DFT results

[DFT (PBEsol)] Mg2Zn3O5 [Imm2]: mean atomic volume = 12 A^3/atom
[r2SCAN meta-GGA] In2Al5P4As3 [R3m], neutral As vacancy (site 3 of 3), 42-atom cell (remark: doubtful): total spin moment m_s of the cell = 1 μB
[HSE06 hybrid DFT] Hf3Au5 [P4/mmm]: electronic density of states near the Fermi level (within about 0.2 eV) = 0.356 states/eV per atom
[PET-MAD-S 1.6 (machine-learned potential)] Nb3Ti3Ge2Si [#189]: bulk modulus B_0 = 156 GPa